Calculated properties

With PBE0-D3(BJ)/SMD//B3LYP-D4 with 12 explicit outer waters, we obtain for the aqueous equilibrium [Ti(H2O)7]⁴⁺ + F⁻ ⇌ [TiF(H2O)5]³⁺ + 2 H2O (remark: the same calculation in ωB97M-V/SMD missed its lab check; the method's mean absolute error on like measurements is 2.2 log units) a log10 of the binding constant at 25 °C of 18.1.